{"compound": "the aqueous oxidation of the Si-Si bond of SiH2(OH)-Si(GeH3)3 (a cluster model of SiGe) by HO2⁻", "system": "3 further explicit waters, etchant at 1 mol/L, multistep oxidation", "method": "PBE0-D3(BJ)/SMD//B3LYP-D4", "remark": "this method missed its lab check", "Gibbs energy barrier at 25 °C (largest rise from the reactants or any minimum reached first) [kJ/mol]": 37.5, "log10 of the Eyring rate per bond in s⁻¹ (25 °C, 1 mol/L of etchant)": 6.2}
{"compound": "reaction Al(N(CH3)2)* → Al* + N(CH3)2* on Al/Ni-terminated NiAl(110) precovered with 6.4 O per nm²", "system": "A = 0.94 nm²", "method": "harmonic transition-state theory on RPBE//rev-vdW-DF2", "remark": "the surface itself rearranges; the search may have missed a lower arrangement of the layer", "log10 of the forward rate constant in s⁻¹ (200 °C)": -6.0, "log10 of the forward rate constant in s⁻¹ (300 °C)": -2.9, "log10 of the forward rate constant in s⁻¹ (400 °C)": -0.7, "log10 of the backward rate constant in s⁻¹ (300 °C, per site at unit coverages)": 9.1}
{"compound": "Pca2₁ HfO2 with 9.38% Mg on cation sites, compensated by vacancies on 4.69% of O sites", "system": "zero stress, one Hf29Mg3O61 special quasirandom structure (SQS)", "method": "r2SCAN", "mean static permittivity (at fixed strain)": 22.2, "static permittivity along the long axis a (at fixed strain)": 18.9, "static permittivity along b (at fixed strain)": 22.8, "static permittivity along the polar axis c (at fixed strain)": 24.8}
{"compound": "C14 SrMg2", "system": "crystal structure from r2SCAN", "method": "PBEsol", "ballistic conductance per area (across the (0001) plane) [×10¹⁵ S/m²]": 0.327, "ballistic conductance per area (across the (10-10) plane) [×10¹⁵ S/m²]": 0.383, "ballistic conductance per area (across the (11-20) plane) [×10¹⁵ S/m²]": 0.397, "ballistic conductance per area (across the (10-11) plane) [×10¹⁵ S/m²]": 0.387}
{"compound": "3C-SiC", "space_group": "F-43m", "system": "Al on Si's site", "method": "HSE06", "remark": "not checked against measurements", "highest stable charge [e]": 0.00, "lowest stable charge [e]": -1}
{"compound": "Si-terminated C54 TiSi2(010) with one adsorbed N atom per cell", "system": "cut with its top layer 0.72 Å above the next (Ti) layer, 163 Å² surface cell, with a the shortest axis and c the longest", "method": "r2SCAN", "remark": "not checked against measurements; the bare face reconstructs in this cell", "fraction of reflected electrons that keep their in-plane wavevector": 0.53, "fraction of electrons reflected into another band": 0.42}
{"compound": "H2Se adsorbed on Si(100)-(2×1), with one OH and one H on each dimer, and every OH on the same side of the row", "system": "coverage 0.85 per nm², intact", "method": "HSE06-D3//r2SCAN+rVV10", "remark": "not checked against measurements", "adsorption energy (negative if bound) [eV]": -0.44}
{"compound": "(La,Y):ZrO2, tetragonal P42/nmc, 6.25% La plus 6.25% Y cation-site substitution with compensating vacancies on 3.12% of O sites", "system": "zero stress, one Zr28La2Y2O62 special quasirandom structure (SQS)", "method": "LDA", "remark": "the same calculation in r2SCAN+rVV10 missed its lab check", "mean static permittivity (at fixed strain)": 32.3, "lowest principal static permittivity (at fixed strain)": 25.4, "middle principal static permittivity (at fixed strain)": 32.2, "highest principal static permittivity (at fixed strain)": 39.5}
{"compound": "hcp Ru(0001) / about 7 Å of melt-quenched TiO / hcp Ru(0001) junction", "system": "lowest-energy of 3 small samples, layers listed bottom to top, close-packed rows parallel", "method": "PBEsol", "remark": "the same calculation in r2SCAN missed its lab check; a learned potential made the glass", "rigid work of separation (at the weakest rigid cut) [J/m²]": 4.34, "relaxed work of separation (at the weakest rigid cut) [J/m²]": 2.33, "rigid work of separation (between the lower Ru and the TiO) [J/m²]": 5.79, "rigid work of separation (between the TiO and the upper Ru) [J/m²]": 5.89}
{"compound": "isolated neutral Be–Bi diatomic system", "system": "lowest-energy state found, separate α and β spatial orbitals", "method": "scalar-relativistic LDA", "remark": "unlike r2SCAN's", "net number of unpaired spins (2.2 Å apart)": 1}
{"compound": "wurtzite Al0.67Sc0.33N(0001) capacitor with Hf(0001) electrodes under short-circuit boundary conditions", "system": "single-domain film of 8 cation layers, zigzag-chain ordering of the minority cation, hcp Hf coherently strained to the film", "method": "spin-polarized r2SCAN+rVV10 on geometries relaxed without spin", "remark": "the same calculation in HSE06 missed its lab check; an interface reacted; a band edge is near the Fermi level in r2SCAN+rVV10, so carriers may spill into the film", "electron barrier (interface that the polarization points away from) [eV]": 0.17, "electron barrier (interface that the polarization points toward) [eV]": 0.85, "hole barrier (interface that the polarization points away from) [eV]": 3.03, "hole barrier (interface that the polarization points toward) [eV]": 2.35}
{"compound": "alpha-quartz SiO2", "space_group": "P3221", "system": "Fe on Si's site, charge -1, spin 5/2, about C2 symmetry, nucleus: Si with 4 O at 1.58 to 1.63 Å, 3.14 Å from the atom with the most spin, mean of 2 alike", "method": "DD-PBE0 on HSE06 geometries", "net spin on the atom (in its Voronoi cell) [electrons]": 0.011}
{"compound": "trigonal tantalum hemicarbide (Ta2C)", "space_group": "P-3m1", "system": "Mo_{i} defect", "method": "RPBE on r2SCAN geometries", "remark": "not checked against measurements", "solution energy (against bulk Mo) [eV]": 7.18}
{"compound": "gallium nitride (GaN)", "system": "F_{N}-V_{Ga}, M_tot = 1 μ_B at q = +2, M_tot = 2 μ_B at q = +1", "method": "HSE06", "remark": "the spin is unsure; may be a broken-symmetry spin state", "transition level above valence band (+2/+1) [eV]": 0.49, "transition level below conduction band (+2/+1) [eV]": 2.72}
{"compound": "RhSn2", "space_group": "Cmce", "system": "r2SCAN structure, axes b < c < a", "method": "r2SCAN+SOC + Boltzmann transport with a constant mean free path", "remark": "the same calculation in r2SCAN missed its lab check; so anisotropic that a polycrystal's value can lie far from the mean", "ordinary weak-field Hall coefficient at 295 K (negative if electron-like) (field along a) [×10⁻¹⁰ m³/C]": -1.46, "ordinary weak-field Hall coefficient at 295 K (negative if electron-like) (field along b) [×10⁻¹⁰ m³/C]": 11.5, "ordinary weak-field Hall coefficient at 295 K (negative if electron-like) (field along c) [×10⁻¹⁰ m³/C]": 8.08, "ordinary weak-field Hall coefficient at 295 K (negative if electron-like) (averaged over directions) [×10⁻¹⁰ m³/C]": 6.04}
{"compound": "a free-standing (001) film of 6 cation layers cut from tetragonal (P42/nmc) Hf0.5Zr0.5O2", "system": "indexed on a 3.6 × 3.6 × 5.2 Å cell, Hf and Zr in alternate planes, with 2 HF taken up on each face per 26 Å² cell", "method": "r2SCAN+rVV10", "remark": "not checked against measurements; it may have no barrier to the lower form; only metastable", "mean bond length of F bound to 2 cations (at the surface) [Å]": 2.14, "mean Bader charge of F bound to 2 cations (at the surface) [e]": -0.78, "mean bond length of O bound to 2 cations (at the surface) [Å]": 1.98, "mean Bader charge of O bound to 2 cations (at the surface) [e]": -1.22, "mean bond length of OH bound to 2 cations (at the surface) [Å]": 2.13, "mean Bader charge of OH bound to 2 cations (at the surface) [e]": -0.64}